{"compound": "ZrMoN2", "space_group": "R-3m", "system": "on the lattice of TiMoN2", "method": "DFT-PBEsol", "electronic density of states near the Fermi level (within about 0.2 eV) [states/eV per atom]": 0.427, "mean carrier speed at the Fermi energy [10⁵ m/s]": 6.256}